Simulation summary

crystal  symmetry  case  functional  superconducting temperature by anisotropic Eliashberg theory in r2SCAN, with any correction for spin-orbit coupling [K]
Tc7N  R-3  spin-orbit: if heavy  anisotropic Eliashberg theory in r2SCAN  12.9
Li3Nb7Pd2  P4/mmm  spin-orbit: if heavy  anisotropic Eliashberg theory in r2SCAN  6.8
Y3CO  No. 12  spin-orbit: if heavy  anisotropic Eliashberg theory in r2SCAN  0.0
YMg5Zr4  No. 65  spin-orbit: if heavy  anisotropic Eliashberg theory in r2SCAN  1.9